Formula & System & Functional & Remark & 0 K thermochemical limit for the reaction [eV] \\
\hline
electron-impact dissociative attachment of Si2H5Cl gas forming SiH3SiHCl and H⁻ & parent molecule: chlorodisilane & r2SCAN-D4//ωB97X-D3(BJ) & not checked against measurements & 2.88 \\
the gas-phase dissociative electron attachment e⁻ + ZnEt(SMe) → Zn(SMe) + C2H5⁻ & - & CCSD(T)//ωB97X-D3(BJ) & not checked against measurements & 3.20 \\
gas-phase dissociative ionization e⁻ + HfMeF2 → HfMeF + F⁺ + 2 e⁻ & - & PBE0-D3(BJ)//ωB97X-D3(BJ) & not checked against measurements; the spin-orbit correction may lower a closed shell slightly too much & 24.29 \\
reaction SiF(NH2)(g) + e⁻ → SiF⁺(g) + NH2(g) + 2e⁻ & - & ωB97M-V//ωB97X-D3(BJ) & not checked against measurements & 11.86 \\